Calculated properties

| crystal | symmetry | system | method | remark | mean electron mass [electron masses] |
|---|---|---|---|---|---|
| ordered In$_{0.8}$Al$_{0.2}$Sb$_{0.8}$As$_{0.2}$ | I$\bar{4}$m2, tetragonal | - | r²SCAN | doubtful: the gap is so narrow that the bands may be inverted | 0.02 |
| Sc$_{2}$YLaO$_{6}$ | P4/mmm, tetragonal | - | r²SCAN | - | 0.63 |
| CdI2-type ytterbium diiodide | - | - | rev-vdW-DF2 | - | 0.58 |
| wolframite-type magnesium tungsten oxide | - | ε$_{biax}$ = +0.5% in the (001) plane | GGA-PBEsol | - | 2.17 |
| BaSrTl4O4 | P2/m | - | N12 | - | 0.31 |
| GaInS$_{3}$ | Cmc2$_{1}$, orthorhombic | ε$_{biax}$ = -1.2% in the (010) plane | rev-vdW-DF2 | - | 0.20 |
| Sn$_{2}$CaO$_{5}$ | C2/c, monoclinic | - | GGA-PBEsol | - | 0.29 |
| magnesium germanium diphosphide | I$\bar{4}$2d, tetragonal | ε$_{biax}$ = +2% in the (001) plane | SCAN | - | 0.36 |
| CdNiLa$_{2}$O$_{6}$ | R$\bar{3}$, rhombohedral | fixed La$_{2}$NiZnO$_{6}$ cell | r²SCAN | - | 1.83 |
| F | I4/m | at 4 GPa | rev-vdW-DF2 | - | 2.05 |
| KBaAs | P-62m | on the lattice of KBaSb | GGA-PBEsol | - | 0.10 |
| ordered Sn$_{0.2}$Ge$_{0.8}$Se$_{0.6}$Te$_{0.4}$ | I4mm, tetragonal | ε$_{biax}$ = +1% in the (110) plane | GGA-PBEsol | doubtful: the gap is so narrow that the bands may be inverted | 0.13 |
| yttrium orthotantalate | Cmc2$_{1}$, orthorhombic | - | GGA-PBEsol | doubtful | 1.63 |
| ZrTeFI | R3m, rhombohedral | - | HLE17 | - | 2.10 |
| HgCdBeTe$_{3}$ | Cm, monoclinic | - | r²SCAN | - | 0.10 |
| PbCd$_{3}$S$_{2}$Te$_{2}$ | R3m, rhombohedral | - | HISS+SOC | doubtful | 0.25 |